Calculated properties

| Compound | Space group | System | Functional | Work function φ [eV] |
|---|---|---|---|---|
| (100) tetragonal intermetallic Ti4MoIr3 surface | I4/mmm, #139 | 10.9-Å-thick slab | r2SCAN | 4.59 |